Simulation summary

MgYScAu2 (space group I-4m2) was studied in HISS, where its calculated bandgap energy equals 0.0 eV.
YLaNa₂Se₄ (space group P2/m, monoclinic) was studied in HSE06 hybrid DFT, where its calculated bandgap energy equals 2.8 eV.